First-principles data

We ran r2SCAN meta-GGA on Rb2TiMo3O12 [R32] and found that its electronic contribution to the dielectric constant is 4.72, its lowest optic-mode frequency ω_opt,min is 28 cm^-1, its maximum phonon frequency ω_max at Γ (with NAC) is 943 cm^-1, its refractive index for light polarised along the slowest principal axis is 2.28 and its largest principal Born effective charge of Mo is 9.76 e.
We ran HSE06 hybrid DFT on CsBiTa2O7 [Pmc21] and found that its electronic contribution to the dielectric constant is 3.94, its lowest optical phonon frequency at Γ is 37 cm^-1 and its maximum phonon frequency ω_max at Γ (with NAC) is 961 cm^-1.